DFT results

- FePt2Ti in #139: r2SCAN-L N(E) within ~0.2 eV of EF 0.552 states/eV per atom, avg. Fermi velocity vF 4.296 10⁵ m/s, spin polarization near EF -23.56 %, largest local magnetic moment (spin contribution) 2.776 μ_B
- MoNbS4, free-standing 2D crystal, in-plane strain: +1%, biaxial: LDA N(E) within ~0.2 eV of EF 0.489 states/eV per atom